Simulation summary

r2SCAN+D3(BJ)-ATM gives CaLaYAg (110) (P4mm, tetragonal) (12.8 Å thin film) a workfunction of 2.89 eV.
WC gives Ge$_2$Te$_3$ (11$\bar{2}$0) (R$\bar{3}$m, rhombohedral) (10.1 Å thin film) a workfunction of 4.89 eV.
DFT (PBEsol) predicts that a Fe$_{\mathrm{Mn}}$ center in a sheet of Mn$_2$CoO$_6$ (1 of 8 replaced) has a workfunction of 7.36 eV.
HSE06 hybrid DFT gives Ta$_4$SnC$_2$P (11$\bar{2}$0) (P$\bar{6}$m2, hexagonal) (4.9 Å thin film) a workfunction of 3.85 eV.
HSE06 hybrid DFT predicts that a film with its surfaces parallel to the (11$\bar{2}$0) planes of Mo$_2$C (film thickness ~10 Å) has a workfunction of 3.98 eV.
HSE06 hybrid DFT predicts that Fe$_3$Si (0001) (P6$_3$/mmc, hexagonal) (4.1 Å thin film) (remark: doubtful) has a workfunction of 4.76 eV.
HSE06 hybrid DFT gives Pd$_2$Ni (001) (I4/mmm, tetragonal) (5.4 Å thin film) (remark: doubtful: the cells may be in different spin or electronic states, so their differences needn't come from the stated change) a workfunction of 4.86 eV.
HSE06 hybrid DFT gives an atomically thin sheet of Nb$_2$AgF$_{12}$ a workfunction of 9.04 eV.
N12 predicts that Ca$_5$Zn$_4$Ga (110) (P4/mmm, tetragonal) (10.2 Å thin film) has a workfunction of 2.78 eV.
HSE03 gives V$_2$MoAu (001) (P4/nmm, tetragonal) (12.3 Å thin film) a workfunction of 4.90 eV.
HSE06 hybrid DFT predicts that the (110) surface of YScRhPt (P4mm) (11.7 Å film) has a workfunction of 3.65 eV.
TM gives an atomically thin sheet of Sc$_3$CF$_3$ (R$\bar{3}$, rhombohedral) (2-layer) a workfunction of 3.36 eV.
r2SCAN+rVV10 predicts that the (111) surface of La6NiSn2 (Fm-3m) (11.7 Å film) has a workfunction of 2.82 eV.
r2SCAN meta-GGA predicts that La$_2$PTe (11$\bar{2}$0) (R3m, rhombohedral) (4.2 Å thin film) has a workfunction of 3.11 eV.
HSE06 hybrid DFT gives Sr$_3$Mg$_2$Zn$_7$ (100) (C2/m, monoclinic) (9.3 Å thin film) a workfunction of 3.02 eV.
DFT-LDA predicts that Co$_3$Sn$_4$ (0001) (R$\bar{3}$m, rhombohedral) (8.8 Å thin film) has a workfunction of 4.30 eV.
DFT-LDA predicts that the (110) surface of Mn2FeSn (F-43m) (8.4 Å film) has a workfunction of 4.32 eV.
DFT-LDA predicts that BaPt$_2$Sb$_2$ (110) (C2/m, monoclinic) (14.3 Å thin film) has a workfunction of 3.72 eV.
r2SCAN meta-GGA gives a film with its surfaces parallel to the (100) planes of CsK$_2$Au$_2$ (with a thickness of about 10 Å, orientation given in the ordered crystal's own axes) a workfunction of 2.10 eV.
r2SCAN+rVV10 predicts that a sheet of PbSnSe2 (R3m) (2 layers) (remark: doubtful) has a workfunction of 5.33 eV.
r2SCAN+rVV10 gives a film with its surfaces parallel to the (110) planes of TiRu (around 9 angstroms thick, outermost titanium swapped out for aluminum) a workfunction of 4.71 eV.
DFT (PBEsol) gives a film with its surfaces parallel to the (110) planes of HfFeRhAl (film thickness ~9 Å) a workfunction of 4.45 eV.
HSE06 hybrid DFT predicts that the (100) surface of Ni3Cu2Ga (Cmmm) (3.7 Å film) has a workfunction of 4.75 eV.
vdW-DF predicts that the (110) surface of Zr2TiAu (P4/mmm) (4.4 Å film) has a workfunction of 3.25 eV.
DFT-LDA predicts that Mg$_2$Pd (100) (I4/mcm, tetragonal) (9.5 Å thin film) has a workfunction of 3.54 eV.
r2SCAN meta-GGA gives Co$_4$Pt$_5$Ni (110) (P4/mmm, tetragonal) (7.5 Å thin film) a workfunction of 5.09 eV.
DFT-LDA gives HfPt$_3$Pd$_4$ (100) (Immm, orthorhombic) (9.8 Å thin film) a workfunction of 5.09 eV.
HSE06 hybrid DFT predicts that a film with its surfaces parallel to the (100) planes of AuIn$_8$Bi$_2$ (~8 Å thick, indexed on the ordered crystal's axes, outermost In replaced by Ga) has a workfunction of 3.93 eV.
r2SCAN+SOC predicts that CsCl-type LiTl (110) (12.1 Å thin film) (remark: doubtful) has a workfunction of 3.68 eV.
DFT (PBEsol) gives Pt$_2$Au$_3$ (10$\bar{1}$1) (R$\bar{3}$m, rhombohedral) (7.3 Å thin film) a workfunction of 5.56 eV.
SG4 predicts that ScNi$_5$Al$_4$ (110) (P4/mmm, tetragonal) (4.1 Å thin film) has a workfunction of 4.29 eV.
HSE06 hybrid DFT predicts that a film with its surfaces parallel to the (001) planes of CaPdIn$_2$ (around 8 angstroms thick, outermost indium swapped out for aluminum) has a workfunction of 3.97 eV.